DFT results

Within DFT (LDA), Mo4Se7S (R3m) is found to have an energy relative to the composition-weighted average of MoS2 and MoSe2 in their R3m forms of 2.168 meV/atom.